thermal ALD of RuSi on Ru/Si-terminated CsCl-type RuSi(110) from Ru(C6H6)(chd), then Si2H6, doses: 10 Pa for 2 s then 100 Pa for 10 s, with 5 s purges, chd: 1,3-cyclohexadiene by a mean-field microkinetic model on optB88-vdW//rev-vdW-DF2 (worse than guessing on published processes) (remark: this model missed its lab check; growth from the precursor alone may be false; the model has no sink for the precursor's carbon, so any that stays limits growth; no growth of RuSi, with solid SiC favoured; that may be false, as this functional puts deposition too far uphill; not yet steady) → net Ru growth per cycle (300 °C) 0.0060 atoms/nm², net Si growth per cycle (300 °C) 0.0091 atoms/nm², net Ru growth per cycle (400 °C) 0.00 atoms/nm², net Si growth per cycle (400 °C) 0.00 atoms/nm²
Ru(DMPD)(EtCp)/CH3CH(CH3)OH thermal ALD process for Ru on Ru(0001), doses: 10 Pa for 2 s then 100 Pa for 10 s, with 5 s purges, dmpd: 2,4-dimethylpentadienyl by a mean-field microkinetic model on optB88-vdW//rev-vdW-DF2 (worse than guessing on published processes) (remark: this model missed its lab check; the model has no sink for the precursor's carbon, so any that stays limits growth; no growth of Ru, with solid C favoured; that may be false, as this functional puts deposition too far uphill) → net Ru growth per cycle (100 °C) 0.00 atoms/nm², net Ru growth per cycle (200 °C) 0.00 atoms/nm², net Ru growth per cycle (300 °C) 0.00 atoms/nm², net Ru growth per cycle (400 °C) 0.00 atoms/nm²